Calculated properties

2H-CuAlO2 [P63/mmc] by a fit to the RPA's screening (on r2SCAN's bands) → inverse screening length 1.40 Å⁻¹